{"compound": "Cu1 Hg1 Na1 S1 Se3 Sn1", "space_group": "P1", "method": "DFT-r2SCAN", "highest zone-center phonon frequency of the computed cell [cm^-1]": 317.0, "E_mix (ref. Na2HgSnSSe3 and Cu2HgSnSSe3, both Cm) [meV/atom]": 12.79}
{"compound": "ScInAl2N4", "space_group": "P-4m2", "method": "DFT-PBEsol", "Debye temperature from elastic wave velocities [K]": 560.3}